Simulation summary

TiVMoCo [F-43m, no. 216]; MACE-MPA-0 (machine-learned potential); polycrystalline P-wave velocity 6.166 km/s; speed of sound (shear waves, polycrystal) 3.086 km/s; Debye characteristic temperature from elastic data 430.3 K
TiMn2Pt3 [Cmmm]; r2SCAN meta-GGA (remark: not the ground state; doubtful); polycrystalline P-wave velocity 4.555 km/s; speed of sound (shear waves, polycrystal) 2.382 km/s; Debye characteristic temperature from elastic data 321.3 K
Mg2Hf2SbAs [Cmcm, no. 63]; DFT (PBEsol); polycrystalline P-wave velocity 4.131 km/s; speed of sound (shear waves, polycrystal) 2.276 km/s; Debye characteristic temperature from elastic data 273.2 K
Ca3Pt3Ni2PdGe6 [F222, no. 22]; DFT (PBEsol); polycrystalline P-wave velocity 4.116 km/s; speed of sound (shear waves, polycrystal) 1.903 km/s; Debye characteristic temperature from elastic data 244.8 K